Hf2ZnN (Cmcm) by r²SCAN => principal component of the electric field gradient at the zinc site 4.79 ×10²¹ V/m², η of the EFG at Zn 0.29, magnitude of C_Q(Zn) 14.1 MHz, highest Zn NQR frequency 4.17 MHz, principal component of the electric field gradient at the nitrogen site -1.65 ×10²¹ V/m², η of the EFG at N 0.21
Zr3AlC2 MAX phase by r²SCAN => principal component of the electric field gradient at the aluminum site -5.22 ×10²¹ V/m², η of the EFG at Al 0.00, magnitude of C_Q(Al) 18.5 MHz, highest Al NQR frequency 5.55 MHz, principal component of the electric field gradient at the carbon site 0.48 ×10²¹ V/m², η of the EFG at C 0.00
LiEu2Al(CN2)4 (C2/c) by r²SCAN => principal component of the electric field gradient at the lithium site 0.091 ×10²¹ V/m², η of the EFG at Li 0.44, magnitude of C_Q(Li) 0.088 MHz, highest Li NQR frequency 0.045 MHz, principal component of the electric field gradient at the aluminum site 0.59 ×10²¹ V/m², η of the EFG at Al 0.67
C26H40O2 (P-1) by r2SCAN+rVV10 => principal component of the electric field gradient at the oxygen site 16.8 ×10²¹ V/m², η of the EFG at O 0.65, magnitude of C_Q(O) 10.4 MHz, highest O NQR frequency 2.92 MHz
La2RhIrAs2O2 (P-4m2) by r²SCAN => principal component of the electric field gradient at the arsenic site -6.11 ×10²¹ V/m², η of the EFG at As 0.13, magnitude of C_Q(As) 46.0 MHz, highest As NQR frequency 23.0 MHz
Sr2Ag5Sn3 (Ibam) by r²SCAN => principal component of the electric field gradient at the strontium site 2.46 ×10²¹ V/m², η of the EFG at Sr 0.38, magnitude of C_Q(Sr) 18.1 MHz, highest Sr NQR frequency 2.99 MHz
MnAg2Au8 (C2/m) by r²SCAN => principal component of the electric field gradient at the silver site -1.05 ×10²¹ V/m², η of the EFG at Ag 0.34
Na3Ba3As2P (P-62m) by r2SCAN+rVV10 => principal component of the electric field gradient at the phosphorus site 0.101 ×10²¹ V/m², η of the EFG at P 0.00
SrGa2Si2 (P-3m1) by r²SCAN => principal component of the electric field gradient at the strontium site 0.09 ×10²¹ V/m², η of the EFG at Sr 0.00, magnitude of C_Q(Sr) 0.636 MHz, highest Sr NQR frequency 0.106 MHz, principal component of the electric field gradient at the gallium site 4.25 ×10²¹ V/m², η of the EFG at Ga 0.00
La4Au2N (Cmce) by r²SCAN => principal component of the electric field gradient at the nitrogen site 0.98 ×10²¹ V/m², η of the EFG at N 0.03, magnitude of C_Q(N) 0.484 MHz, highest N NQR frequency 0.366 MHz
hafnium trichloride (P63/mcm) by r2SCAN+rVV10 => principal component of the electric field gradient at the hafnium site -31.4 ×10²¹ V/m², η of the EFG at Hf 0.00, magnitude of C_Q(Hf) 2557 MHz, highest Hf NQR frequency 548 MHz, principal component of the electric field gradient at the chlorine site -4.91 ×10²¹ V/m², η of the EFG at Cl 0.43
Dy2InGe2 (P4/mbm) by r²SCAN => principal component of the electric field gradient at the indium site -7.69 ×10²¹ V/m², η of the EFG at In 0.00, magnitude of C_Q(In) 144 MHz, highest In NQR frequency 23.9 MHz, principal component of the electric field gradient at the germanium site -11.4 ×10²¹ V/m², η of the EFG at Ge 0.16
KNpVCl6 (P-31c) by r2SCAN+U => principal component of the electric field gradient at the potassium site -0.58 ×10²¹ V/m², η of the EFG at K 0.00, magnitude of C_Q(K) 0.847 MHz, highest K NQR frequency 0.423 MHz, principal component of the electric field gradient at the vanadium site -0.39 ×10²¹ V/m², η of the EFG at V 0.00
YBiTeO6 (P-31c) by r²SCAN => principal component of the electric field gradient at the tellurium site 2.35 ×10²¹ V/m², η of the EFG at Te 0.00, principal component of the electric field gradient at the oxygen site 11.5 ×10²¹ V/m², η of the EFG at O 0.36, magnitude of C_Q(O) 7.14 MHz, highest O NQR frequency 2.09 MHz
LaScS3 (Pnma) by r²SCAN => principal component of the electric field gradient at the lanthanum site -4.34 ×10²¹ V/m², η of the EFG at La 0.51, magnitude of C_Q(La) 21.6 MHz, highest La NQR frequency 4.51 MHz, principal component of the electric field gradient at the scandium site -2.15 ×10²¹ V/m², η of the EFG at Sc 0.87
Ti2Rh2In (P4/mbm) by r²SCAN => principal component of the electric field gradient at the titanium site 4.42 ×10²¹ V/m², η of the EFG at Ti 0.60, magnitude of C_Q(Ti) 26.4 MHz, highest Ti NQR frequency 5.45 MHz, principal component of the electric field gradient at the rhodium site -3.43 ×10²¹ V/m², η of the EFG at Rh 0.55
Ag5PdTe6 (C2/m) by r2SCAN+rVV10 => principal component of the electric field gradient at the palladium site -1.00 ×10²¹ V/m², η of the EFG at Pd 0.14, magnitude of C_Q(Pd) 15.9 MHz, highest Pd NQR frequency 4.75 MHz
Mg14ZnAl (Amm2) by r²SCAN => principal component of the electric field gradient at the zinc site 0.73 ×10²¹ V/m², η of the EFG at Zn 0.68, magnitude of C_Q(Zn) 2.16 MHz, highest Zn NQR frequency 0.602 MHz, principal component of the electric field gradient at the aluminum site 0.98 ×10²¹ V/m², η of the EFG at Al 0.22
Rb3K2NpO6 (C2/m) by r²SCAN => principal component of the electric field gradient at the potassium site 3.71 ×10²¹ V/m², η of the EFG at K 0.09, magnitude of C_Q(K) 5.41 MHz, highest K NQR frequency 2.71 MHz, principal component of the electric field gradient at the neptunium site -4.04 ×10²¹ V/m², η of the EFG at Np 0.50
Zr2Co2Ir2ZnAl (P-4m2) by r²SCAN => principal component of the electric field gradient at the cobalt site -0.56 ×10²¹ V/m², η of the EFG at Co 0.21, magnitude of C_Q(Co) 5.70 MHz, highest Co NQR frequency 1.22 MHz, principal component of the electric field gradient at the zinc site -0.27 ×10²¹ V/m², η of the EFG at Zn 0.71
MgAu2 (Cmcm) by r²SCAN => principal component of the electric field gradient at the magnesium site -0.18 ×10²¹ V/m², η of the EFG at Mg 0.34, magnitude of C_Q(Mg) 0.873 MHz, highest Mg NQR frequency 0.256 MHz
CaMgBi2 (P4/nmm) by r2SCAN+rVV10 => principal component of the electric field gradient at the calcium site 0.10 ×10²¹ V/m², η of the EFG at Ca 0.00, magnitude of C_Q(Ca) 0.099 MHz, highest Ca NQR frequency 0.021 MHz, principal component of the electric field gradient at the magnesium site 0.10 ×10²¹ V/m², η of the EFG at Mg 0.00
CuNbTe2 (P21/m) by r²SCAN => principal component of the electric field gradient at the copper site 2.05 ×10²¹ V/m², η of the EFG at Cu 0.51, magnitude of C_Q(Cu) 10.9 MHz, highest Cu NQR frequency 5.70 MHz, principal component of the electric field gradient at the niobium site -4.11 ×10²¹ V/m², η of the EFG at Nb 0.45
MnRh2Zn (P4/mmm) by r²SCAN => principal component of the electric field gradient at the manganese site 0.14 ×10²¹ V/m², η of the EFG at Mn 0.19, magnitude of C_Q(Mn) 1.14 MHz, highest Mn NQR frequency 0.338 MHz, principal component of the electric field gradient at the rhodium site -3.77 ×10²¹ V/m², η of the EFG at Rh 0.93
Hf2CoRh (P4/mmm) by r²SCAN => principal component of the electric field gradient at the hafnium site 3.01 ×10²¹ V/m², η of the EFG at Hf 0.80, magnitude of C_Q(Hf) 245 MHz, highest Hf NQR frequency 49.0 MHz, principal component of the electric field gradient at the cobalt site -1.67 ×10²¹ V/m², η of the EFG at Co 0.00
AcScUO6 (P-31c) by r²SCAN => principal component of the electric field gradient at the scandium site 1.62 ×10²¹ V/m², η of the EFG at Sc 0.00, magnitude of C_Q(Sc) 8.61 MHz, highest Sc NQR frequency 1.84 MHz, principal component of the electric field gradient at the actinium site -4.96 ×10²¹ V/m², η of the EFG at Ac 0.00
CsSrYCl6 (P312) by r2SCAN+rVV10 => principal component of the electric field gradient at the cesium site -0.24 ×10²¹ V/m², η of the EFG at Cs 0.00, magnitude of C_Q(Cs) 0.020 MHz, highest Cs NQR frequency 0.004 MHz, principal component of the electric field gradient at the strontium site 1.86 ×10²¹ V/m², η of the EFG at Sr 0.00
Rb2NaCrBr6 (Fm-3m) by r2SCAN+U+rVV10 => principal component of the electric field gradient at the rubidium site 0.00 ×10²¹ V/m², principal component of the electric field gradient at the sodium site 0.00 ×10²¹ V/m², principal component of the electric field gradient at the chromium site -0.008 ×10²¹ V/m², η of the EFG at Cr 0.00, magnitude of C_Q(Cr) 0.030 MHz, highest Cr NQR frequency 0.015 MHz
C12H8ClFN4O7 (P-1) by r2SCAN+rVV10 => principal component of the electric field gradient at the chlorine site 36.8 ×10²¹ V/m², η of the EFG at Cl 0.15, magnitude of C_Q(Cl) 72.6 MHz, highest Cl NQR frequency 36.5 MHz, principal component of the electric field gradient at the fluorine site 28.0 ×10²¹ V/m², η of the EFG at F 0.21
Ti3TaC4 (Pm-3m) by r²SCAN => principal component of the electric field gradient at the titanium site -0.18 ×10²¹ V/m², η of the EFG at Ti 0.00, magnitude of C_Q(Ti) 1.05 MHz, highest Ti NQR frequency 0.225 MHz, principal component of the electric field gradient at the tantalum site 0.00 ×10²¹ V/m²
Ti4NbTe8 (C2/m) by r2SCAN+rVV10 => principal component of the electric field gradient at the niobium site -5.24 ×10²¹ V/m², η of the EFG at Nb 0.30, magnitude of C_Q(Nb) 40.5 MHz, highest Nb NQR frequency 6.71 MHz
Sc7RhCl12 (R-3) by r²SCAN => principal component of the electric field gradient at the rhodium site 14.6 ×10²¹ V/m², η of the EFG at Rh 0.24